DFT results

According to r2SCAN+SOC, the (001) surface of Ge5Si (P21/m) (9.7 Å film, hydrogen-capped) has a conduction band minimum below the vacuum level of 3.62 eV. At the sX-LDA level, a (100)-oriented monoclinic ordered CdS0.4Se0.6 surface (C2) (18.9 Å thick film) shows a conduction band minimum below the vacuum level of 5.20 eV. According to GAM, a (11-20)-oriented trigonal BaIrSbO6 surface (P312) (10.6 Å thick film) has a conduction band minimum below the vacuum level of 5.16 eV. At the MVS level, a (11-20)-oriented rhombohedral LaTlSeTe surface (R3m) (6.7 Å thick film) shows a conduction band minimum below the vacuum level of 3.06 eV. According to HSE06@PBE, a (010)-oriented monoclinic BaS2 surface (C2/c) (7.0 Å thick film) has a conduction band minimum below the vacuum level of 1.80 eV. At the r²SCAN level, a (010)-oriented orthorhombic Na5InO4 surface (Pmmn) (11.4 Å thick film) shows a conduction band minimum below the vacuum level of 1.92 eV. According to HISS+SOC, a 2D form of trigonal CuI (P-3m1) (3-layer-thick film) has a conduction band minimum below the vacuum level of 2.38 eV. Measurements on CuI (F-43m) find an electron affinity of 3 eV. At the HSE06 level, a (010)-oriented orthorhombic SrY2Te4 surface (Cmcm) (14.2 Å thick film) shows a conduction band minimum below the vacuum level of 5.06 eV. At the optB86b-vdW level, a (100)-oriented orthorhombic AuGaSe2 surface (Pna2_1) (10.1 Å thick film) shows a conduction band minimum below the vacuum level of 4.79 eV. According to HSE06+D3(BJ), a 2D form of monoclinic Ga6Se5S (Cm) (1L) (remark: doubtful) has a conduction band minimum below the vacuum level of 3.39 eV. At the TPSS level, the (010) surface of ScInZnSe3 (P21/m) (7.8 Å film) shows a conduction band minimum below the vacuum level of 3.48 eV. At the r2SCAN-L level, a (010)-oriented triclinic CsGaCl3 surface (P-1) (19.9 Å thick film) shows a conduction band minimum below the vacuum level of 1.85 eV. At the HSE06 level, a (010)-oriented monoclinic MgHg2SeTe2 surface (Cm) (4.5 Å thick film) shows a conduction band minimum below the vacuum level of 3.44 eV. At the HISS level, a (010)-oriented monoclinic ordered Mg0.4Cd0.6S0.4Se0.6 surface (Cm) (4.2 Å thick film) shows a conduction band minimum below the vacuum level of 3.26 eV. At the TASK level, a (11-20)-oriented trigonal Pb2CdTe3 surface (P-3m1) (11.1 Å thick film) shows a conduction band minimum below the vacuum level of 3.34 eV. At the GGA-PBEsol level, the (11-20) surface of In3GaP2Sb2 (R3m) (4.3 Å film) shows a conduction band minimum below the vacuum level of 3.72 eV.